DFT results

Task: estimate the SevenNet-l3i5 (machine-learned potential) result for HgBe4Te5 (space group I-4m2).
Answer: elastic stiffness c44 24.74 GPa

Task: estimate the MACE-MPA-0 (machine-learned potential) result for defect chalcopyrite CdGa₂Se₄.
Answer: elastic stiffness c44 27.05 GPa, Voigt-Reuss-Hill Poisson ratio ν_VRH 0.265, polycrystalline longitudinal elastic wave velocity vl 3.362 km s⁻¹, transverse elastic wave velocity in the polycrystal 1.901 km s⁻¹ and Debye characteristic temperature from elastic data 209.1 K

Q: What does MACE-MPA-0+D3(BJ) (machine-learned potential) give for Be3 Cd2 Te7 Zn2 (space group R3m)?
A: The elastic stiffness c44 is 14.28 GPa, the Voigt-Reuss-Hill Poisson ratio ν_VRH is 0.339, the polycrystalline longitudinal elastic wave velocity vl is 3.811 km s⁻¹, the transverse elastic wave velocity in the polycrystal is 1.879 km s⁻¹ and the Debye characteristic temperature from elastic data is 208.7 K.

Task: estimate the PET-OMat-S (machine-learned potential) result for As2 Ga3 N1 (space group P3m1).
Answer: elastic stiffness c44 35.80 GPa, Voigt-Reuss-Hill Poisson ratio ν_VRH 0.287, Vickers hardness predicted by an empirical model 5.383 GPa, polycrystalline longitudinal elastic wave velocity vl 4.759 km s⁻¹, transverse elastic wave velocity in the polycrystal 2.601 km s⁻¹ and Debye characteristic temperature from elastic data 320.3 K